Calculated properties

tetragonal LaC2 (I4/mmm), (110) surface plane, film thickness 11.0 Å / r2SCAN (remark: doubtful: it includes the strain energy of another functional's geometry) / surface energy σ 0.63 J/m²
MoAl5 (P6_322), (10-10) surface plane, film thickness 12.8 Å / PET-OMat-S (machine-learned potential) / surface energy σ 1.91 J/m²
Cu3Ni (Pm-3m), (111) surface plane, film thickness 4.1 Å / r2SCAN (remark: doubtful: it includes the strain energy of another functional's geometry) / surface energy σ 1.74 J/m²
CoNiGeSi (Pmc2_1), (010) surface plane, film thickness 5.8 Å / MACE-MPA-0 (machine-learned potential) / surface energy σ 1.93 J/m²
KMgBi (P4/nmm), (100) surface plane, film thickness 9.7 Å / r2SCAN / surface energy σ 0.43 J/m²
ordered W0.5Mo0.5Si2 (C2/m), (100) surface plane, film thickness 7.8 Å / PBE (remark: doubtful: it includes the strain energy of another functional's geometry) / surface energy σ 2.45 J/m²
ordered Hf0.5Zr0.5Si (Pmc2_1), (010) surface plane, film thickness 10.6 Å / PW91 (remark: doubtful: it includes the strain energy of another functional's geometry) / surface energy σ 2.24 J/m²
ordered HgSe0.8Te0.2 (I-4m2), (100) surface plane, film thickness 6.6 Å / SevenNet-0 (machine-learned potential) / surface energy σ 0.12 J/m²
Nb (Im-3m), (001) surface, 4.9 Å film / EAM (force field) / surface energy σ 2.40 J/m² [experimental value: Nb (Im-3m): mean surface energy = 2.1 J/m² (high temperature, printed temperature unit doubtful)]
zinc-blende HfC, (110) surface plane, film thickness 7.1 Å / LDA (remark: doubtful: it includes the strain energy of another functional's geometry) / surface energy σ 2.25 J/m² [experimental value: HfC (phase not stated): mean surface energy = 2.13 J/m² (1723 K, multiphase equilibrium)]
B2 TiFe, (110) surface plane, film thickness 6.2 Å / MACE-MPA-0 (machine-learned potential) / surface energy σ 2.43 J/m²
delafossite PdCoO2 (R-3m), (11-20) surface, 5.6 Å film / PBEsol / surface energy σ 1.74 J/m²
CoSb2O6 (P42/mnm), (100) surface, 7.0 Å film / PBEsol / surface energy σ 1.27 J/m²
TiMoN (I41md), (110) surface, 7.4 Å film / PET-MAD-S 1.6 (machine-learned potential) / surface energy σ 3.21 J/m²
CoPd (Fd-3m), (001) surface, 3.8 Å film / PBE / surface energy σ 1.70 J/m²
CuO (P4_2/mmc), (101) surface plane, film thickness 5.1 Å / PBE / surface energy σ 0.49 J/m²
hcp Ru (P6_3/mmc), (0001) surface plane, film thickness 8.6 Å / PBE / surface energy σ 2.68 J/m²
Au3In2Bi (C2/m), (010) surface, 10.8 Å film / PBE / surface energy σ 0.22 J/m²
coloradoite (HgTe), (110) surface plane, film thickness 6.9 Å / PBE (remark: doubtful: it includes the strain energy of another functional's geometry) / surface energy σ 0.12 J/m²
TaP4 (C2/c), (001) surface, 11.1 Å film / MACE-MPA-0 (machine-learned potential) / surface energy σ 0.96 J/m²
SiO2 (Cc), (010) surface plane, film thickness 13.2 Å / MACE-MPA-0 (machine-learned potential) / surface energy σ 1.69 J/m² [experimental value: SiO2 (phase not stated): mean surface energy = 0.287 J/m² (surface free energy in vacuo)]
NiPd (R-3m), (11-20) surface plane, film thickness 6.6 Å / LDA / surface energy σ 2.30 J/m²
PtNiAlAs (Pmn2_1), (100) surface plane, film thickness 7.4 Å / PET-OMat-S (machine-learned potential) / surface energy σ 1.12 J/m²
rock-salt LuBi (Fm-3m), (001) surface plane, film thickness 15.3 Å / LDA (remark: doubtful: it includes the strain energy of another functional's geometry) / surface energy σ 0.68 J/m²